First-principles data

Crystal & Symmetry & Functional & Result \\
\hline
MgSc8S4 & I4/m & DFT-r2SCAN & mean Bader charge on magnesium atoms -1.15 e; mean Bader charge on scandium atoms 1.09 e; mean Bader charge on sulfur atoms -1.90 e \\
rhombohedral Sn$_{3}$NiLi$_{2}$O$_{8}$ & R-3m & r²SCAN+U & mean Bader charge on lithium atoms 0.91 e; mean Bader charge on nickel atoms 1.29 e; mean Bader charge on tin atoms 2.51 e; mean Bader charge on oxygen atoms -1.33 e \\
tetragonal SnNb$_{14}$Ta & P4/mmm & DFT-r2SCAN & mean Bader charge on tantalum atoms -0.10 e; mean Bader charge on niobium atoms 0.08 e; mean Bader charge on tin atoms -0.97 e \\
C16H14IN3O2 & P1 & r²SCAN+rVV10 & mean Bader charge on carbon atoms 0.18 e; mean Bader charge on hydrogen atoms 0.07 e; mean Bader charge on oxygen atoms -1.16 e; mean Bader charge on nitrogen atoms -0.55 e; mean Bader charge on iodine atoms 0.08 e \\
tetragonal SnPdRh$_{2}$ & I4/mmm & DFT-r2SCAN & mean Bader charge on rhodium atoms -0.31 e; mean Bader charge on palladium atoms -0.21 e; mean Bader charge on tin atoms 0.82 e \\
monoclinic Cr$_{4}$Sc$_{2}$Ge$_{3}$C$_{3}$ & C2/c & DFT-r2SCAN & mean Bader charge on scandium atoms 1.63 e; mean Bader charge on chromium atoms 1.06 e; mean Bader charge on germanium atoms -0.80 e; mean Bader charge on carbon atoms -1.70 e \\
triclinic PuRbSiS$_{4}$ & P-1 & r²SCAN+rVV10 & mean Bader charge on rubidium atoms 0.84 e; mean Bader charge on plutonium atoms 1.87 e; mean Bader charge on silicon atoms 2.70 e; mean Bader charge on sulfur atoms -1.35 e \\
orthorhombic InNi$_{2}$Pr & Pmma & DFT-r2SCAN & mean Bader charge on praseodymium atoms 1.36 e; mean Bader charge on nickel atoms -0.48 e; mean Bader charge on indium atoms -0.41 e \\
SrIrSb & Pnma & DFT-r2SCAN & mean Bader charge on strontium atoms 1.34 e; mean Bader charge on iridium atoms -1.29 e; mean Bader charge on antimony atoms -0.05 e \\
SrPdF4 & I4/mcm & DFT-r2SCAN & mean Bader charge on strontium atoms 1.74 e; mean Bader charge on palladium atoms 1.15 e; mean Bader charge on fluorine atoms -0.72 e \\
YbS2 & P-1 & DFT-r2SCAN & mean Bader charge on ytterbium atoms 1.75 e; mean Bader charge on sulfur atoms -0.88 e \\
hexagonal InV$_{4}$GeN$_{2}$ & P-6m2 & DFT-r2SCAN & mean Bader charge on vanadium atoms 1.23 e; mean Bader charge on indium atoms -0.57 e; mean Bader charge on germanium atoms -0.82 e; mean Bader charge on nitrogen atoms -1.77 e \\